SCAN run on B2 CoGa (Pm-3m) finished: near-Fermi-level density of states (DOS, window half-width ≈ 0.2 eV) = 0.501 states/eV per atom, Fermi velocity averaged over the Fermi surface = 2.581 10⁵ m/s
GGA-PBE run on RuCoSi2 (P4/mmm) finished: near-Fermi-level density of states (DOS, window half-width ≈ 0.2 eV) = 0.439 states/eV per atom, Fermi velocity averaged over the Fermi surface = 4.074 10⁵ m/s